At the AM05 level, PbSeS (Pmn2₁) (remark: doubtful: the cell and its end members may not have kept one structure) shows a mixing enthalpy with respect to Pnnm PbSe₂ and Pnnm PbS₂ of 10.20 meV/atom.